Simulation summary

## Cu$_5$Ag$_2$ (I4/mmm)
r²SCAN results
states at the Fermi level: 0.28 per eV per atom

## MoRh$_2$Zn$_2$ (Cmmm)
r²SCAN results
states at the Fermi level: 0.46 per eV per atom